Crystal, Case, Functional, Remark, Electronic energy of the singlet state with respect to the quintet state [eV]
gaseous MoCl3(NCMe)2⁻, "quintet, in loosely held pieces, anion of: bis(acetonitrile)trichloromolybdenum", ωB97M-V//ωB97X-D3(BJ), "the singlet is spin-contaminated, so the true gap may differ much; a ground state's spin is unsure", 0.35